RuIr3 (Pm-3m), neutral ruthenium vacancy (V_Ru), supercell of 32 atoms, under ruthenium-rich conditions
functional: HSE06
remark: doubtful: it includes the strain energy of another functional's geometry
defect formation energy: 1.94 eV

In3Al2AsSb4 (Imm2), neutral antimony vacancy (V_Sb) (site 3 of 4), 30-atom cell, μi = μi(pure element)
functional: r2SCAN+D4
remark: doubtful: it includes the strain energy of another functional's geometry
defect formation energy: 4.02 eV

Rb2Po3 (Cc), neutral rubidium vacancy (V_Rb) (site 1 of 2), supercell of 30 atoms, under rubidium-rich conditions
functional: GGA-PBEsol
defect formation energy: 2.39 eV

Sc6Sn2Ge (P31m), neutral Sc vacancy (11-fold site), 27-atom cell, from the pure elements
functional: BEEF-vdW
remark: doubtful: it includes the strain energy of another functional's geometry
defect formation energy: 2.04 eV

Sc3ZrO (Cm), neutral zirconium vacancy (V_Zr) (13-fold site), 30-atom cell, μi = μi(pure element)
functional: r²SCAN
defect formation energy: 2.08 eV

In7PAs4Sb2 (R3m), neutral antimony vacancy (V_Sb) (site 1 of 2), 42-atom cell, μi = μi(pure element)
functional: OFR2
remark: doubtful: it includes the strain energy of another functional's geometry
defect formation energy: 1.83 eV

MgCdZnO3 (P6_3mc), neutral oxygen vacancy (V_O) (next to 1 Mg and 3 Zn), 48-atom cell, μi = μi(pure element)
functional: r2SCAN+D3(BJ)
defect formation energy: 4.93 eV

Ag14InSn (P4/mmm), neutral silver vacancy (V_Ag) (site 5 of 5), 32-atom cell, μi = μi(pure element)
functional: SevenNet-0 (machine-learned potential)
defect formation energy: 0.49 eV

EuPtSi (P2_13), neutral platinum on the europium site (Pt_Eu), 24-atom cell, μi = μi(pure element)
functional: PET-OMat-S (machine-learned potential)
defect formation energy: 1.99 eV

La2Zr2O5Te2 (I4/mmm), neutral oxygen vacancy (V_O) (2-fold site), 33-atom cell, μi = μi(pure element)
functional: MACE-MPA-0 (machine-learned potential)
defect formation energy: 6.88 eV

MoRu7Co2 (Cm), neutral ruthenium vacancy (V_Ru) (site 7 of 7), 30-atom cell, μi = μi(pure element)
functional: r²SCAN
defect formation energy: 2.30 eV

MoFe4 (I4/m), neutral molybdenum vacancy (V_Mo), supercell of 25 atoms, under molybdenum-rich conditions
functional: r²SCAN
remark: doubtful: it includes the strain energy of another functional's geometry
defect formation energy: 2.03 eV

Pt2GaSi (P21/m), neutral Si vacancy, 32-atom cell, from the pure elements
functional: HSE06
remark: doubtful: it includes the strain energy of another functional's geometry
defect formation energy: 2.71 eV

La3MnGaSe7 (P6_3), neutral selenium vacancy (V_Se) (site 2 of 3), 24-atom cell, μi = μi(pure element)
functional: GGA-PBEsol
remark: not the ground state
defect formation energy: 2.33 eV

U3Si2C2 (I4/mmm), neutral H interstitial, 35-atom cell, from the pure elements
functional: GGA-PBEsol
defect formation energy: 0.17 eV

Sr2ScAu4Ga3 (P-4m2), neutral gold on the gallium site (Au_Ga) (5-fold site), 30-atom cell, μi = μi(pure element)
functional: PET-MAD-S 1.6 (machine-learned potential)
defect formation energy: 0.30 eV